First-principles data

We ran r²SCAN+rVV10 on the reaction [C2H3O2]* + HfCl4 → Cl* + [C2H3O2]HfCl3* at a full inhibitor layer of acetic acid (bound by AcOH + OH* → C2H3O2* + H2O; 6.7 per nm²), less one molecule per cell, on OH-terminated amorphous HfO2 (6.7 OH nm⁻²) (slab cell with a surface area of 1.19 nm²) (remark: not checked against measurements; an unconfirmed saddle; one patch of a glass that a learned potential made) and found that its transition-state energy referenced to the reactants at infinite separation is -0.25 eV and its reaction barrier from the adsorbed state is 1.40 eV.

We ran r²SCAN+rVV10//rev-vdW-DF2 on Ru(PhEt)(chd) adsorbed on Ru(10-15) (PhEt: ethylbenzene, chd: 1,3-cyclohexadiene) (remark: the same calculation in rev-vdW-DF2 missed its lab check; a bond is so stretched that an adsorbate may be little more than its pieces; some starts fell apart, so it may be short-lived) and found that its chemisorption or physisorption energy (negative if bound) is -6.22 eV and its formation energy (reference species: Ru(s), CH4(g), H2(g)) is 10.45 eV.

When surface decomposition of CH2NH* to CHNH* + H* on the Si termination of TaSi2(10-12) is calculated with rev-vdW-DF2 (remark: this method missed its lab check), the apparent activation barrier, referenced to the gas-phase reactant is -1.23 eV.

We ran HSE06 on r²SCAN geometries on an O atom (bonded to 2 In and 1 Zn at 1.90 to 2.10 Å) in amorphous InGaZnO4 of low density (4.75 g/cm³) (defect-free, quenched sample 6) (remark: such values missed their lab check; a learned potential made the glass) and found that its electric quadrupole coupling constant C_Q of the O-17 nucleus is 5.15 MHz.

When an O atom (neighbours Ga at 1.97 Å (which has 3 O), Ga at 1.98 Å (6 O), In at 2.08 Å (5 O), Ga at 2.28 Å (5 O); 2.54 Å from the defect) at an O vacancy holding two H (charge 0; as two H on metals; the missing O was bonded to 1 In and 2 Ga; nearest metals Ga at 1.9 Å, Ga at 2.0 Å, In at 2.2 Å, In at 3.5 Å and Ga at 3.7 Å) in a-InGaO (In:Ga = 1:1) is calculated with LAK ΔSCF on r²SCAN geometries (remark: not checked against measurements; a learned potential made the glass), the XPS chemical shift ΔEb of the O 1s level relative to its mean in the defect-free film is 0.40 eV.

When the elementary step Ir(CH2CHCHCH2)* + * → Ir(CH2CHCCH2)* + H* on Ir(111) is calculated with r²SCAN+rVV10//rev-vdW-DF2 (remark: this method puts whole depositions too far uphill), the ΔE_rxn (species adsorbed separately) is 0.08 eV.

When Ti replacing Hf in hafnium zirconium oxide (HfZrO4) (Pc) (polar orthorhombic phase, Hf and Zr in alternate (001) planes, charge +2, spin 1, about C1 symmetry, nucleus: O with 1 Ti at 1.90 Å, 1 Zr at 2.25 Å and 1 Hf at 2.53 Å, 2.75 Å from the atom with the most spin) is calculated with PBEsol on HSE06 geometries (remark: a lower, rearranged state exists), the isotropic part of the ¹⁷O hyperfine tensor is -15.6 MHz, the axial component of the ¹⁷O hyperfine tensor, (A∥ − A_iso)/2 is -31.9 MHz, the quadrupolar coupling constant χ of oxygen-17 is -5.81 MHz and the spin-up minus spin-down electron count in the atom's Voronoi cell is 0.426 electrons.

When surface decomposition of CH3C(CH2)N* to CH3C(CH)N* + H* on the Al termination of Al3Ta(110) is calculated with harmonic transition-state theory on optB88-vdW//rev-vdW-DF2 (remark: the same calculation in rev-vdW-DF2 missed its lab check on barriers), the log10 of the forward rate constant in s⁻¹ at 200 °C is -0.3, the log10 of the forward rate constant in s⁻¹ at 300 °C is 2.0, the log10 of the forward rate constant in s⁻¹ at 400 °C is 3.6 and the log10 kb (s⁻¹ per site, unit coverages) at 300 °C is 4.2.

We ran r²SCAN+rVV10 on the reaction Hf-O + H2O → Hf-OH + H-O of one molecule with one Hf-O bond in HfSiO4 (amorphous) (attack at the Hf of one HfO6 unit, 1.87 Å bond picked for low final-state energy, leaving O shared by 2 Hf with a bridging angle of 149°) (remark: this method missed its lab check on reaction energies; a learned potential made the glass; other bonds change too; the search is unsure in glasses with a metal; the molecule splits at another bond first; the attacked bond doesn't fully break) and found that its ΔG_rxn (25 °C, each gas at 1 bar) is -1.23 eV, its ΔG_rxn (400 °C, each gas at 1 bar) is -0.62 eV and its ΔG_rxn (900 °C, each gas at 1 bar) is 0.13 eV.

We ran r²SCAN-D4//ωB97X-D3(BJ) on the gas-phase dissociative electron attachment e⁻ + LaEtCl2 → LaEtCl + Cl⁻ (remark: not checked against measurements) and found that its thermochemical threshold at 0 K is 1.75 eV.

We ran r²SCAN+rVV10 on the band of the symmetric Si-H stretch of SiH2 bonded to Ge and Si (mixed with the Si-H stretch of SiH3 bonded to Si; one mode per cell) at the reacting site after the step Si2H6(g) → Si2H5* + H* (at neighbouring atoms of two dimers in one row (bare Si and bare Ge)) on silicon (001) (clean, 2x1 reconstruction) (A_cell = 2.4 nm²) (remark: not checked against measurements; this method's intensities are noisy on Si and Ge, and weak ones by twofold or more; the product may have lower forms) and found that its out-of-plane IR intensity per cell is 7.5 km/mol.

We ran PBE0-D3(BJ)/SMD//B3LYP-D4 with no outer waters on the aqueous conversion of [FeCl2(OH)(H2O)2] (distorted trigonal bipyramidal, sextet) to [FeCl2(OH)(H2O)] (tetrahedral, sextet) (balanced with H2O(l)) (remark: not checked against measurements) and found that its standard Gibbs energy change at 25 °C is -3.0 kJ mol⁻¹.

When the reaction O-H* + SiMe2(nOct)(NMe2) → O-SiMe2(nOct)* + HNMe2 (SiMe2(nOct)(NMe2) = (dimethylamino)dimethyl(octyl)silane) on OH-terminated amorphous SiO2 (4.1 OH nm⁻²) (slab cell with a surface area of 2.90 nm²) is calculated with r²SCAN+rVV10 (remark: not checked against measurements; one patch of a glass that a learned potential made; the gaseous product is hardly bound there; the slab has a lower form), the reaction energy to the adsorbed products, relative to the separated reactants is -0.67 eV.

When an O atom (of a hydroxyl; neighbours In at 2.14 Å (which has 5 O), In at 2.25 Å (6 O); H at 0.989 Å; 0.99 Å from the defect) at interstitial H (charge +1; as a hydroxyl; nearest metals In at 2.7 Å, In at 2.7 Å, In at 2.8 Å, In at 3.1 Å and In at 3.3 Å) in a-In2O3 is calculated with HSE06 on r²SCAN geometries (remark: such values missed their lab check; a learned potential made the glass; includes a lasting rearrangement of the glass), the electric quadrupole coupling constant C_Q of the O-17 nucleus is -5.13 MHz and the ηQ is 0.70.

We ran r2SCAN on the N monovacancy at an I₂-type intrinsic stacking fault on the (0001) plane of indium nitride (InN) (P6_3mc) (net charge +1 e) (remark: not checked against measurements) and found that its dopant segregation energy at the site closest to the fault plane, taken from the side of the polar fault with the lower dopant energy, negative values meaning segregation is favored is 0.049 eV and its minimum segregation energy over sites near the planar fault, for the side of the polar fault on which the defect has the lower energy, negative if bound to the fault is 0.005 eV.

When the reactant adduct in the vapor-phase ligand-exchange step WF6 + AlCl3 → WClF5 + AlCl2F (singlet state) is calculated with PW6B95-D3(BJ)//ωB97X-D3(BJ) (remark: not checked against measurements), the H(298 K) − ΣH(free reactants, 298 K) is -38.0 kJ mol⁻¹.